Task: estimate the r²SCAN result for a neutral Ti vacancy (site 1 of 2) in Ti6C5O (C2/m) (36-atom cell).
Answer: mean outward displacement of first-shell atoms from the defect site 0.079 Å and greatest distance moved by any host atom 0.104 Å

Task: estimate the r²SCAN result for the neutral point defect Cu$_{Ti}$ (next to 8 Ru) in CuRu$_2$Ti$_3$ (No. 123) (calculated in a cell of 24 atoms).
Answer: mean outward displacement of first-shell atoms from the defect site 0.040 Å and greatest distance moved by any host atom 0.115 Å

Task: estimate the r²SCAN result for a neutral Se-on-S antisite in Cd4SSe3 (Amm2) (32-atom cell).
Answer: mean outward displacement of first-shell atoms from the defect site 0.085 Å and greatest distance moved by any host atom 0.094 Å

Q: What does HSE give for a neutral Sb-on-Cl antisite (site 1 of 2) in K2NaSbCl6 (R3) (30-atom cell)?
A: The mean outward displacement of first-shell atoms from the defect site is 0.458 Å and the greatest distance moved by any host atom is 1.659 Å.

Task: estimate the r²SCAN result for the neutral point defect V$_{Co}$ in CuCo$_2$Nb (No. 225) (calculated in a cell of 32 atoms).
Answer: mean outward displacement of first-shell atoms from the defect site -0.072 Å and greatest distance moved by any host atom 0.109 Å

Task: estimate the r²SCAN result for the neutral point defect Zr$_{Cu}$ in CuNi$_4$Zr (No. 216) (calculated in a cell of 24 atoms).
Answer: mean outward displacement of first-shell atoms from the defect site 0.029 Å and greatest distance moved by any host atom 0.138 Å

Q: What does r²SCAN give for a neutral Al vacancy (next to 9 Al and 2 Mn) in MnCoAl12 (Amm2) (28-atom cell)?
A: The mean outward displacement of first-shell atoms from the defect site is -0.036 Å and the greatest distance moved by any host atom is 0.134 Å.

Task: estimate the GGA-PBEsol result for a neutral Sn-on-Ge antisite (next to 1 Si and 3 Sn) in SnGe3Si (P1) (30-atom cell).
Answer: mean outward displacement of first-shell atoms from the defect site 0.136 Å and greatest distance moved by any host atom 0.138 Å

Task: estimate the r²SCAN result for the neutral point defect V$_{P}$ in Al$_4$PAsSb$_2$ (No. 156) (calculated in a cell of 32 atoms).
Answer: mean outward displacement of first-shell atoms from the defect site -0.077 Å and greatest distance moved by any host atom 0.453 Å

Task: estimate the HSE result for the neutral point defect V$_{Se}$ (site 1 of 4) in ZnCd$_5$Se$_4$Te$_2$ (No. 8) (calculated in a cell of 36 atoms).
Answer: mean outward displacement of first-shell atoms from the defect site -0.294 Å and greatest distance moved by any host atom 0.787 Å

Q: What does GGA-PBEsol give for a neutral Co-on-Ir antisite in IrCo6Pt (Pmmm) (32-atom cell)?
A: The mean outward displacement of first-shell atoms from the defect site is -0.032 Å and the greatest distance moved by any host atom is 0.048 Å.

Q: What does GGA-PBEsol give for the neutral point defect V$_{As}$ (next to 2 Nb and 4 Ta) in NbTaAs$_2$ (No. 44) (-2.4% biaxial strain in the (001) plane ({001} in the parent tetragonal cell), 36-atom supercell)?
A: The mean outward displacement of first-shell atoms from the defect site is -0.034 Å and the greatest distance moved by any host atom is 0.058 Å.

Task: estimate the r²SCAN result for the neutral point defect Na$_{Ga}$ in GaIn$_2$NaI$_4$ (No. 10) (calculated in a cell of 32 atoms).
Answer: mean outward displacement of first-shell atoms from the defect site -0.048 Å and greatest distance moved by any host atom 0.054 Å

Q: What does r²SCAN give for the neutral point defect V$_{Al}$ (5-fold site) in Al$_4$La (No. 139) (calculated in a cell of 25 atoms)?
A: The mean outward displacement of first-shell atoms from the defect site is -0.218 Å and the greatest distance moved by any host atom is 0.278 Å.

Q: What does r²SCAN give for the neutral point defect V$_{Nb}$ in Al$_5$Co$_4$Nb (No. 123) (calculated in a cell of 40 atoms)?
A: The mean outward displacement of first-shell atoms from the defect site is -0.049 Å and the greatest distance moved by any host atom is 0.074 Å.

Q: What does r²SCAN give for the neutral point defect V$_{Sb}$ in Ga$_4$PAs$_2$Sb (No. 6) (calculated in a cell of 32 atoms)?
A: The mean outward displacement of first-shell atoms from the defect site is -0.276 Å and the greatest distance moved by any host atom is 0.653 Å.

Task: estimate the r²SCAN result for the neutral point defect Pt$_{Cu}$ (next to 3 Cu and 5 Pt) in Cu$_5$Pt$_5$Y$_2$ (No. 47) (calculated in a cell of 24 atoms).
Answer: mean outward displacement of first-shell atoms from the defect site 0.053 Å and greatest distance moved by any host atom 0.128 Å

Q: What does r²SCAN give for the neutral point defect V$_{Rh}$ in Pt$_3$Rh$_2$ (No. 139) (calculated in a cell of 45 atoms)?
A: The mean outward displacement of first-shell atoms from the defect site is -0.054 Å and the greatest distance moved by any host atom is 0.059 Å.

Q: What does r²SCAN give for a neutral Mo vacancy (site 5 of 7) in Nb3Mo13 (Amm2) (32-atom cell)?
A: The mean outward displacement of first-shell atoms from the defect site is -0.030 Å and the greatest distance moved by any host atom is 0.113 Å.

Task: estimate the r²SCAN result for a neutral Ga vacancy in BaCaGa2Si2 (P63/mmc) (36-atom cell).
Answer: mean outward displacement of first-shell atoms from the defect site 0.003 Å and greatest distance moved by any host atom 0.233 Å

Q: What does r²SCAN give for a neutral Cr vacancy (8-fold site) in Mo4Cr5 (I4/mmm) (27-atom cell)?
A: The mean outward displacement of first-shell atoms from the defect site is 0.040 Å and the greatest distance moved by any host atom is 0.043 Å.

Q: What does r²SCAN give for the neutral point defect Zr$_{Sr}$ in ZrSrN$_2$ (No. 166) (calculated in a cell of 52 atoms)?
A: The mean outward displacement of first-shell atoms from the defect site is -0.304 Å and the greatest distance moved by any host atom is 0.309 Å.

Q: What does r²SCAN give for the neutral point defect Rh$_{Zn}$ in ZnRh$_2$B (No. 11) (calculated in a cell of 32 atoms)?
A: The mean outward displacement of first-shell atoms from the defect site is -0.004 Å and the greatest distance moved by any host atom is 0.093 Å.

Task: estimate the GGA-PBEsol result for the neutral point defect V$_{N}$ in Cr$_3$N$_2$ (No. 167) (calculated in a cell of 40 atoms).
Answer: mean outward displacement of first-shell atoms from the defect site -0.056 Å and greatest distance moved by any host atom 0.086 Å

Q: What does HSE give for a neutral Se vacancy (site 2 of 3) in Cd4HgS2Se3 (P1) (30-atom cell)?
A: The mean outward displacement of first-shell atoms from the defect site is -0.152 Å and the greatest distance moved by any host atom is 1.379 Å.

Task: estimate the r²SCAN result for the neutral point defect V$_{Pt}$ (site 2 of 3) in AlGa$_3$Pt$_4$Ca$_2$ (No. 115) (calculated in a cell of 30 atoms).
Answer: mean outward displacement of first-shell atoms from the defect site -0.139 Å and greatest distance moved by any host atom 0.142 Å

Task: estimate the r²SCAN result for the neutral point defect W$_{Ta}$ (site 3 of 3) in Al$_2$WTa$_5$C$_4$ (No. 164) (calculated in a cell of 48 atoms).
Answer: mean outward displacement of first-shell atoms from the defect site -0.016 Å and greatest distance moved by any host atom 0.023 Å

Q: What does GGA-PBEsol give for the neutral point defect Pd$_{Al}$ (11-fold site) in Al$_6$PdGe$_2$ (No. 157) (calculated in a cell of 27 atoms)?
A: The mean outward displacement of first-shell atoms from the defect site is 0.025 Å and the greatest distance moved by any host atom is 0.341 Å.

Q: What does r²SCAN give for a neutral Ga vacancy (14-fold site) in CrRh4Ga3 (R-3m) (32-atom cell)?
A: The mean outward displacement of first-shell atoms from the defect site is -0.022 Å and the greatest distance moved by any host atom is 0.085 Å.

Q: What does r²SCAN give for the neutral point defect V$_{Te}$ (site 1 of 2) in GaSc$_4$Te$_2$Se (No. 10) (calculated in a cell of 32 atoms)?
A: The mean outward displacement of first-shell atoms from the defect site is -0.044 Å and the greatest distance moved by any host atom is 0.049 Å.

Q: What does r²SCAN give for the neutral point defect V$_{S}$ (site 2 of 5) in Zn$_5$CdS$_5$Se (No. 8) (calculated in a cell of 36 atoms)?
A: The mean outward displacement of first-shell atoms from the defect site is -0.223 Å and the greatest distance moved by any host atom is 0.600 Å.

Task: estimate the r²SCAN result for the neutral point defect Se$_{Pb}$ (site 2 of 5) in Pb$_5$Mg$_3$S$_7$Se (No. 8) (calculated in a cell of 48 atoms).
Answer: mean outward displacement of first-shell atoms from the defect site 0.005 Å and greatest distance moved by any host atom 0.410 Å